## GaSb (F-43m) with Te replacing 3.12% of the Sb atoms (5.5×10²⁰ cm⁻³), periodic dopant array, charge state q = 0, cell fixed to the undoped r2SCAN+rVV10 lattice, no SOC
TASK on r2SCAN geometries results
remark: not checked against measurements
calculated host bandgap before doping: 0.891 eV

## S-substituted GaSb (F-43m, Sb-site dopant fraction 6.25%, dopant concentration 1.1×10²¹ cm⁻³), periodic dopant array, charge state q = 0, cell fixed to the undoped r2SCAN+rVV10 lattice, no SOC
TASK on r2SCAN geometries results
remark: not checked against measurements
calculated host bandgap before doping: 0.889 eV

## In2O3 (Ia-3) doped with zirconium to 4.8×10²⁰ cm⁻³ (1.56% of the indium sites), periodic neutral impurity centers of point group 2, first coordination shell of 6 O, pristine r2SCAN lattice vectors, non-SOC calculation
TASK on r2SCAN geometries results
remark: not checked against measurements
calculated host bandgap before doping: 2.666 eV

## Se-site-doped 2H-WSe2 (P63/mmc) with an atomic ratio Si/(Se + Si) of 2.08% (6.7×10²⁰ cm⁻³), layered bulk crystal, periodic neutral dopants, pristine r2SCAN+rVV10 cell, no SOC
r2SCAN on r2SCAN+rVV10 geometries results
remark: not checked against measurements
calculated host bandgap before doping: 1.136 eV